{"compound": "heavily phosphorus-doped 3C-SiC (F-43m, doping concentration 1.8×10²¹ cm⁻³, 3.7% C-site substitution)", "system": "neutral dopants arranged periodically, fixed undoped r2SCAN cell, without spin-orbit interaction", "method": "LAK on r²SCAN geometries", "remark": "not checked against measurements", "Fermi-surface band velocity as a fraction of the undoped band's, corrected for folding by the dopant superlattice": 1, "Bloch spectral weight of the unfolded band at the Fermi level EF [%]": 94, "P band character at EF [%]": 3.8, "site-projected band weight at the Fermi surface (replaced atom, before doping) [%]": 1.1}
{"compound": "4H-SiC (P63mc) with Al on 2.78% of the Si sites (1.3×10²¹ cm⁻³)", "system": "periodic array of neutral dopants, site beside 4 C (hexagonal), at the undoped r2SCAN lattice, site symmetry 3m, no spin-orbit coupling", "method": "HSE06 on r²SCAN geometries", "remark": "not checked against measurements; another form is close in energy, and other methods may prefer it", "Fermi-surface band velocity as a fraction of the undoped band's, corrected for folding by the dopant superlattice": 0.98, "Bloch spectral weight of the unfolded band at the Fermi level EF [%]": 79, "Al band character at EF [%]": 3.5, "site-projected band weight at the Fermi surface (replaced atom, before doping) [%]": 0.7}
{"compound": "Sb-doped 3C-SiC (F-43m, 7.6×10²⁰ cm⁻³, 1.56% of Si sites substituted)", "system": "neutral dopants arranged periodically, fixed undoped r2SCAN cell, without spin-orbit interaction", "method": "TASK on r²SCAN geometries", "remark": "not checked against measurements", "Fermi-surface band velocity as a fraction of the undoped band's, corrected for folding by the dopant superlattice": 1, "Bloch spectral weight of the unfolded band at the Fermi level EF [%]": 99, "Sb band character at EF [%]": 4.7, "site-projected band weight at the Fermi surface (replaced atom, before doping) [%]": 1.1}
{"compound": "SnO2 (P42/mnm) with Mo on 6.25% of the Sn sites (1.7×10²¹ cm⁻³)", "system": "periodic array of neutral dopants, at the undoped r2SCAN lattice, no spin-orbit coupling", "method": "TASK on r²SCAN geometries", "remark": "not checked against measurements", "folding-corrected conduction band slope dE/dk relative to the undoped band's, at the energy one electron per dopant would fill up to": 0.90, "spectral weight retained by the unfolded CB at the energy that one electron per dopant would fill it to [%]": 84, "Mo character of the CB (at EF for 1 e⁻ per dopant) [%]": 5.8, "CB weight on replaced host atom (undoped, at EF for n = N_dopant) [%]": 3.3}